Calculated properties

Compound, Symmetry, Case, Method, Calculated band gap [eV]
Ga2AlB2N5, Imm2, +5.4% shear strain between [010] and [001], TM, 2.84